| compound | case | functional | remark | initial-state contribution to the Zn 1s binding energy shift from the average over Zn atoms in the defect-free film [eV] | initial-state Zn 1s core-level shift (CLS) from the same atom's binding energy in the pristine structure [eV] |
|---|---|---|---|---|---|
| amorphous indium-zinc oxide (1:3 In:Zn) | Zn atom (bonded to 4 O; 3.54 Å from the defect) at an O vacancy holding one H (charge +1; as H on metal; the missing O was bonded to 1 In and 3 Zn; nearest metals Zn at 2.0 Å, Zn at 2.1 Å, In at 2.4 Å, Zn at 2.8 Å and Zn at 3.4 Å) | r²SCAN | not checked against measurements; a learned potential made the glass; without the cell's charged background, about 0.2 eV higher per unit of positive charge; with the core hole its sign may differ | 0.29 | 0.16 |
| amorphous In-Ga-Zn oxide (In:Ga:Zn = 5:1:6) | Zn atom (bonded to 4 O; to 5 O without the defect; 2.58 Å from the defect) at interstitial H (charge -1; as a hydroxyl; nearest metals Ga at 2.4 Å, In at 2.5 Å, Ga at 2.5 Å, Zn at 2.6 Å and Zn at 2.6 Å) | r²SCAN | not checked against measurements; a learned potential made the glass; it may ionize in a larger cell; metals trap two of the electrons, and in HSE06 such forms are almost never as stable as charge +1; includes a lasting rearrangement of the glass; without the cell's charged background, about 0.2 eV higher per unit of positive charge; with the core hole its sign may differ | -0.01 | 0.37 |
| amorphous gallium-zinc oxide (1:2 Ga:Zn) | Zn atom (bonded to 4 O; 3.92 Å from the defect) at an O vacancy holding one H (charge -1; as H on metal; the missing O was bonded to 4 Zn; nearest metals Zn at 1.7 Å, Zn at 2.0 Å, Zn at 2.3 Å, Zn at 2.7 Å and Zn at 3.3 Å) | r²SCAN | not checked against measurements; a learned potential made the glass; it may ionize in a larger cell; metals trap two of the electrons, and in HSE06 such forms are almost never as stable as charge +1; includes a lasting rearrangement of the glass; without the cell's charged background, about 0.2 eV higher per unit of positive charge; with the core hole its sign may differ | -0.17 | -0.14 |
| amorphous In-Ga-Zn oxide (In:Ga:Zn = 1:3:2) | Zn atom (bonded to 4 O; 3.29 Å from the defect) at an O vacancy (charge +2; the missing O was bonded to 3 Ga and 1 Zn; nearest metals Ga at 2.1 Å, Ga at 2.3 Å, Ga at 2.3 Å, Zn at 2.4 Å and Ga at 3.0 Å) | r²SCAN | not checked against measurements; a learned potential made the glass; without the cell's charged background, about 0.2 eV higher per unit of positive charge; with the core hole its sign may differ | 0.69 | 0.30 |
| amorphous indium-zinc oxide (2:1 In:Zn) | Zn atom (bonded to 5 O; 3.85 Å from the defect) at interstitial H (charge +1; as a hydroxyl; nearest metals Zn at 2.4 Å, In at 2.6 Å, In at 2.8 Å, In at 2.8 Å and In at 3.4 Å) | r²SCAN | not checked against measurements; a learned potential made the glass; includes a lasting rearrangement of the glass; without the cell's charged background, about 0.2 eV higher per unit of positive charge; with the core hole its sign may differ | -0.27 | -0.10 |
| amorphous In-Zn oxide (In:Zn = 1:2) | Zn atom (bonded to 4 O; 2.84 Å from the defect) at an O vacancy holding two H (charge +2; as one H on metal and a hydroxyl; the missing O was bonded to 2 In and 2 Zn; nearest metals Zn at 1.9 Å, In at 2.4 Å, Zn at 2.7 Å, In at 2.7 Å and Zn at 3.1 Å) | r²SCAN | not checked against measurements; a learned potential made the glass; without the cell's charged background, about 0.2 eV higher per unit of positive charge; with the core hole its sign may differ | 0.27 | 0.18 |
| amorphous In-Ga-Zn oxide (In:Ga:Zn = 3:2:1) | Zn atom (bonded to 4 O; 3.20 Å from the defect) at interstitial H (charge -1; as H on metal; nearest metals In at 1.8 Å, In at 1.9 Å, In at 2.7 Å, In at 3.0 Å and Zn at 3.2 Å) | r²SCAN | not checked against measurements; a learned potential made the glass; usually not the lowest form at this charge; without the cell's charged background, about 0.2 eV higher per unit of positive charge; with the core hole its sign may differ | -0.40 | -0.22 |
| amorphous phase of In-Ga-Zn-O with 2:1:1 cation stoichiometry | Zn atom (bonded to 4 O; 2.72 Å from the defect) at interstitial H (charge -1; as H on metal; nearest metals Ga at 1.6 Å, In at 2.6 Å, Ga at 2.7 Å, Zn at 2.7 Å and Ga at 2.8 Å) | r²SCAN | not checked against measurements; a learned potential made the glass; usually not the lowest form at this charge; without the cell's charged background, about 0.2 eV higher per unit of positive charge; with the core hole its sign may differ | 0.05 | -0.44 |
| amorphous phase of In-Ga-Zn-O with 1:4:1 cation stoichiometry | Zn atom (bonded to 4 O; to 5 O without the defect; 2.42 Å from the defect) at an O vacancy (charge +2; the missing O was bonded to 2 Ga and 2 Zn; nearest metals Ga at 2.0 Å, Zn at 2.4 Å, Ga at 2.8 Å, Zn at 2.9 Å and Zn at 3.3 Å) | r²SCAN | not checked against measurements; a learned potential made the glass; without the cell's charged background, about 0.2 eV higher per unit of positive charge; with the core hole its sign may differ | -0.21 | 0.33 |
| amorphous indium-zinc oxide (1:1 In:Zn) | Zn atom (bonded to 4 O; 2.87 Å from the defect) at interstitial H (charge -1; as H on metal; nearest metals Zn at 1.7 Å, In at 1.9 Å, Zn at 2.9 Å, Zn at 3.3 Å and Zn at 3.4 Å) | r²SCAN | not checked against measurements; a learned potential made the glass; usually not the lowest form at this charge; includes a lasting rearrangement of the glass; without the cell's charged background, about 0.2 eV higher per unit of positive charge; with the core hole its sign may differ | 0.09 | 0.38 |
| amorphous indium-zinc oxide (1:5 In:Zn) | Zn atom (bonded to 4 O; 3.99 Å from the defect) at interstitial H (charge -1; as a hydroxyl; nearest metals Zn at 2.4 Å, Zn at 2.5 Å, Zn at 2.7 Å, Zn at 2.8 Å and In at 2.8 Å) | r²SCAN | not checked against measurements; a learned potential made the glass; it may ionize in a larger cell; metals trap two of the electrons, and in HSE06 such forms are almost never as stable as charge +1; includes a lasting rearrangement of the glass; without the cell's charged background, about 0.2 eV higher per unit of positive charge; with the core hole its sign may differ | 0.38 | 0.29 |
| amorphous phase of In-Ga-Zn-O with 1:2:1 cation stoichiometry | Zn atom (bonded to 4 O; 3.84 Å from the defect) at interstitial H (charge -1; as a hydroxyl; nearest metals Ga at 2.4 Å, Zn at 2.6 Å, In at 3.0 Å, Ga at 3.1 Å and Ga at 3.5 Å) | r²SCAN | not checked against measurements; a learned potential made the glass; it may ionize in a larger cell; metals trap two of the electrons, and in HSE06 such forms are almost never as stable as charge +1; without the cell's charged background, about 0.2 eV higher per unit of positive charge; with the core hole its sign may differ | -0.77 | -0.56 |